NiAu₂Sb₆ (P3̄1m), 121Sb Mössbauer spectroscopy by r2SCAN+rVV10 => chemical isomer shift of antimony with respect to InSb -1.82 mm/s, quadrupole coupling eQV_zz at the Sb site 2.98 mm/s, main component V_zz of the EFG tensor at Sb -6.79 ×10²¹ V/m², antimony electric field gradient (EFG) asymmetry parameter 0.64
LaNiSb (P6₃/mmc) by HSE => calculated electronic band gap 0.00 eV
BaNiFeF₇ (Cc) by r2SCAN+U => incompressibility 66 GPa
Ni₂RhCu₆ (P6̄m2) by r²SCAN => net magnetization 0.00 μB per atom
NiPdS₄ (C2/c) by HSE => calculated electronic band gap 1.11 eV
Y₂Rh₃Ga (R3̄m) by r²SCAN => lightness (L*) 81, CIE a* 0.00, b* -2, CIELAB chroma C* 2
ScRu2Sn2 (Pmmn) by r²SCAN => Fermi-level density of states 0.57 per eV per atom
La₁₂MgGe₅ (Immm) by r²SCAN => resistivity–mean free path product along the worst axis 56.3 ×10⁻¹⁶ Ω m², spin polarisation of the current -12 %